Crystal; Symmetry; System; Method; VBM depth below vacuum [eV]
(100) B2AsP surface; I-42d; -; r2SCAN; 5.26
(100) Li2SiO3 surface; Cmc2_1; -; r2SCAN; 6.18
(001) Y2Ti2O5S2 surface; I4/mmm; -; r2SCAN; 6.95
(100) BiMnO3 surface; Pnma; -; r2SCAN; 5.07
BiTiNbO6; Pna21; (110) surface; r2SCAN; 5.83
(010) β-BiTaO4 surface; -; -; r2SCAN; 5.81
BiZrO4; P-1; (01-1) surface; r2SCAN; 6.07
(011) In3AsO7 surface; C222_1; -; r2SCAN; 6.86
(001) CaMgGe surface; P4/nmm; -; r2SCAN; 2.15
HgZn3Te4; Pmn21; (010) surface; r2SCAN+rVV10; 5.31
(010) Cs2PtAs2 surface; Cmcm; -; r2SCAN; 1.78
La3B2N5; P21/c; (010) surface; r2SCAN; 3.31